Calculations on a hydroxyl's O at interstitial H (charge +1) in low-density a-InGaZnO4 model with ρ = 4.75 g·cm⁻³ with r²SCAN ΔSCF (remark: a learned potential made the glass; some sites aren't minima in HSE06; some sites include a lasting rearrangement of the glass) yield an intersite spread in the chemical shift of the O 1s photoelectron binding energy (1σ, 33 sites) of 0.32 eV.
With r²SCAN ΔSCF, we obtain for the O atom (of those within 4 Å) whose 1s level changes most at an O vacancy holding one H (charge +1) in amorphous indium gallium oxide with an atomic In:Ga ratio of 1:5 (remark: not checked against measurements; a learned potential made the glass; some sites aren't minima in HSE06; some sites include a lasting rearrangement of the glass) an intersite spread in the chemical shift of the O 1s photoelectron binding energy (1σ, 24 sites) of 0.33 eV.
Calculations on a hydroxyl's O at interstitial H (charge +1) in amorphous indium zinc oxide with an atomic In:Zn ratio of 1:5 with HSE06 ΔSCF on r²SCAN geometries (remark: a learned potential made the glass; some sites include a lasting rearrangement of the glass) yield an intersite spread in the chemical shift of the O 1s photoelectron binding energy (1σ, 27 sites) of 0.40 eV.
Calculations on the O atom (of those within 4 Å) whose 1s level changes most at an O vacancy holding one H (charge -1; with two electrons trapped on metals) in amorphous gallium zinc oxide with an atomic Ga:Zn ratio of 1:2 with HSE06 ΔSCF on r²SCAN geometries (remark: not checked against measurements; a learned potential made the glass; some sites may ionize in a larger cell; some sites include a lasting rearrangement of the glass; most sites are probably less stable than at charge +1) yield an intersite spread in the chemical shift of the O 1s photoelectron binding energy (1σ, 23 sites) of 0.35 eV.